Simulation summary

r2SCAN gives tetragonal LaMgAgSi2 (#119) a formation energy of -0.51 eV per atom.

r2SCAN+rVV10 gives monoclinic Sc2IBr2 (#12) a formation energy of -1.46 eV per atom.

r2SCAN predicts that YScRu (I4mm) has a formation energy of -0.39 eV per atom.

r2SCAN gives Ag4Zn (I4/m) a formation energy of -0.01 eV per atom.

r2SCAN predicts that Ca2CuTaO6 (P21/m) has a formation energy of -2.60 eV per atom.

r2SCAN gives tetragonal WNi14Ge (#123) a formation energy of -0.03 eV per atom.

r2SCAN gives monoclinic TlSr2NbO6 (#14) a formation energy of -2.60 eV per atom.

r2SCAN predicts that tetragonal BaPt2Sb2 (#129) has a formation energy of -0.89 eV per atom.

r2SCAN predicts that Ag4InBi (F-43m) has a formation energy of 0.06 eV per atom.

r2SCAN gives orthorhombic LaMg2Pd (#63) a formation energy of -0.54 eV per atom.

r2SCAN predicts that rhombohedral Mn2Rh4GaGe (#166) has a formation energy of -0.66 eV per atom.

r2SCAN predicts that tetragonal Hf2NbSi2 (#127) has a formation energy of -0.86 eV per atom.

r2SCAN+U predicts that rhombohedral NaBi2MnO6 (#146) has a formation energy of -1.53 eV per atom.

r2SCAN+rVV10 predicts that monoclinic RbBeI3 (#12) has a formation energy of -1.10 eV per atom.

r2SCAN predicts that tetragonal Mg5Pd4In4 (#87) has a formation energy of -0.47 eV per atom.

r2SCAN predicts that orthorhombic La2Ir5Ge3 (#72) has a formation energy of -0.74 eV per atom.

r2SCAN+U gives monoclinic Ba2CoRuO6 (#8) a formation energy of -2.11 eV per atom.

r2SCAN gives hexagonal Zr5CP3 (#193) a formation energy of -1.26 eV per atom.

r2SCAN predicts that monoclinic NbVCo2Sn2 (#6) has a formation energy of -0.18 eV per atom.

r2SCAN predicts that trigonal La2PuS3 (#164) has a formation energy of -2.34 eV per atom.

r2SCAN predicts that trigonal SrCuAtO6 (#149) has a formation energy of -1.02 eV per atom.

r2SCAN predicts that monoclinic Ti3NbC (#12) has a formation energy of -0.35 eV per atom.

r2SCAN gives trigonal Cu2Al (#164) a formation energy of -0.21 eV per atom. When Cu2Al (phase not stated) is measured, the formation enthalpy is -16.5 kcal/mol, or -0.239 eV/atom (298 K).

r2SCAN+rVV10 predicts that Ba2GaN (Pnma) has a formation energy of -0.64 eV per atom.